DFT results

[HSE06] beta-yttrium trialuminide (R-3m, #166) (remark: doubtful: it includes the strain energy of another functional's geometry): relative energy vs. the P63/mmc polymorph = 2.87 meV per atom
[AM05] CsCl-type magnesia (remark: doubtful: it includes the strain energy of another functional's geometry): relative energy vs. the P63/mmc polymorph = 678.9 meV per atom
[r2SCAN] Ti2InN (R-3m): relative energy vs. the P63/mmc polymorph = 37.02 meV per atom
[LDA] LaAl3 (Pm-3m) (remark: doubtful: it includes the strain energy of another functional's geometry): relative energy vs. the P63/mmc polymorph = 143.4 meV per atom
[LDA] boron nitride (Fmm2, #42) (remark: doubtful: it includes the strain energy of another functional's geometry): relative energy vs. the P63/mmc polymorph = 1.65 meV per atom
[HSEsol] Hf2GaC (R3m) (remark: doubtful: it includes the strain energy of another functional's geometry): relative energy vs. the P63/mmc polymorph = 37.79 meV per atom
[ωB97X] γ-GaSe (R3m) (remark: doubtful: it includes the strain energy of another functional's geometry): relative energy vs. the P63/mmc polymorph = -46.58 meV per atom
[r2SCAN] α-copper(I) gallium oxide: relative energy vs. the P63/mmc polymorph = -0.05 meV per atom
[WC] Hf2MgC (R3m, #160) (remark: doubtful: it includes the strain energy of another functional's geometry): relative energy vs. the P63/mmc polymorph = 4.94 meV per atom
[HSE06] CuSn (R-3m, #166) (remark: doubtful: it includes the strain energy of another functional's geometry): relative energy vs. the P63/mmc polymorph = 150.4 meV per atom
[PBEsol] Hf2N2Se (P-3m1): relative energy vs. the P63/mmc polymorph = 15.83 meV per atom
[LAK] rock-salt barium monoxide (remark: doubtful: it includes the strain energy of another functional's geometry): relative energy vs. the P63/mmc polymorph = -30.26 meV per atom